rutile GeO2 (P42/mnm), Mo on Ge's site, charge +1, spin 1/2, about D2h symmetry, nucleus: Ge with 6 O at 1.87 to 1.94 Å, 3.47 Å from the atom with the most spin, mean of 4 alike by PBEsol on HSE06 geometries -> germanium-73 quadrupole coupling constant (QCC) 16.8 MHz, atomic spin population (Voronoi partitioning) 0.006 electrons